DFT results

- Cu2Al3 (P-3m1), interstitial Cu, in an open site, not as a dumbbell, lowest such form found: PBEsol + dilute-defect thermodynamics with r2SCAN vibrations (remark: not checked against measurements) base-10 logarithm of the equilibrium number of defects per lattice site at 400 °C in the stoichiometric compound -2.4, base-10 logarithm of the equilibrium number of defects per lattice site at 400 °C in off-stoichiometric material with 0.2 at.% excess aluminum -2.5, base-10 logarithm of the equilibrium number of defects per lattice site at 400 °C in off-stoichiometric material with 0.2 at.% excess copper -2.4
- Pt<sub>2</sub>Al<sub>3</sub> (P-3m1), aluminum monovacancy (V<sub>Al</sub>), site symmetry 3m., multiplicity 2: r2SCAN + dilute-defect thermodynamics with r2SCAN vibrations (remark: this method missed its lab check on diffusion in compounds) base-10 logarithm of the equilibrium number of defects per lattice site at 400 °C in the stoichiometric compound -16.4, base-10 logarithm of the equilibrium number of defects per lattice site at 400 °C in off-stoichiometric material with 0.2 at.% excess aluminum -20.7, base-10 logarithm of the equilibrium number of defects per lattice site at 400 °C in off-stoichiometric material with 0.2 at.% excess platinum -10.9